Computed values

Within r²SCAN, wolframite InTaO4 (P2/c) (at 300 K) is found to have a Λ_median of heat-carrying phonons of 49 nm, a thermal-conductivity-weighted median phonon group velocity of 2.7 km s⁻¹ and a median τ of heat-carrying phonons of 17 ps. Rh2O3(II)-type Fe2O3 (T/K = 300) was studied in r2SCAN+U, where its Λ_median of heat-carrying phonons equals 40 nm, its thermal-conductivity-weighted median phonon group velocity equals 3.9 km s⁻¹ and its median τ of heat-carrying phonons equals 8.5 ps. BeAs2 (No. 15) (T/K = 300) was studied in r²SCAN, where its Λ_median of heat-carrying phonons equals 420 nm, its thermal-conductivity-weighted median phonon group velocity equals 2.9 km s⁻¹ and its median τ of heat-carrying phonons equals 130 ps. Within r²SCAN, β-PtO2 (Pnnm) (at 600 K) is found to have a Λ_median of heat-carrying phonons of 61 nm, a thermal-conductivity-weighted median phonon group velocity of 3.3 km s⁻¹ and a median τ of heat-carrying phonons of 19 ps. Within r2SCAN+rVV10, BaUP2S8 (No. 135) (T/K = 600) is found to have a Λ_median of heat-carrying phonons of 23 nm, a thermal-conductivity-weighted median phonon group velocity of 1.8 km s⁻¹ and a median τ of heat-carrying phonons of 10 ps. Within r2SCAN+rVV10, BiCdO2Cl (No. 11) (T/K = 300) is found to have a Λ_median of heat-carrying phonons of 16 nm, a thermal-conductivity-weighted median phonon group velocity of 1.8 km s⁻¹ and a median τ of heat-carrying phonons of 8.8 ps. Within r²SCAN, ZnPdTeO6 (No. 163) (T/K = 600) is found to have a Λ_median of heat-carrying phonons of 15 nm, a thermal-conductivity-weighted median phonon group velocity of 3.2 km s⁻¹ and a median τ of heat-carrying phonons of 4.7 ps. RbBiS2 (No. 166) (T/K = 300) was studied in r2SCAN+rVV10, where its Λ_median of heat-carrying phonons equals 9.5 nm, its thermal-conductivity-weighted median phonon group velocity equals 1.7 km s⁻¹ and its median τ of heat-carrying phonons equals 6.2 ps.